DFT results

At the r²SCAN+rVV10 level, B2O3 in I213 shows a bulk modulus B0 of 1 GPa. When B2O3 (amorphous) is measured, the bulk modulus is 12.83 GPa (adiabatic, from measured elastic constants, Brillouin scattering). At the r²SCAN+rVV10 level, Co5SiP2 in P3 (remark: the magnetic order is undecided) shows a maximum local magnetic moment of 0.74 μB, a spontaneous magnetization of 0.06 T and a modulus of the electron spin polarization P(EF) of 4 %.